Simulation summary

- monoclinic CaMnF6 (C2/m), (100) surface, 7.8 Å thin film: optPBE-vdW (remark: doubtful: it includes the strain energy of another functional's geometry) E_surf 0.4 J m-2
- tetragonal La2CuZn4Al3 (P-4m2), Al-site Cd (4-fold site), 6.67% Cd-doped: GGA-PBEsol DOS within ~0.4 eV of E_F 0.473 states/eV per atom
- monoclinic NbVO5 (P21/m), (010) surface, 5.5 Å thin film: HSE06 hybrid DFT calculated band gap E_g 3.9 eV
- tetragonal Co2HfSi2 (I4/mmm), Si-site Bi, 1 out of 10: r2SCAN meta-GGA DOS within ~0.4 eV of E_F 0.545 states/eV per atom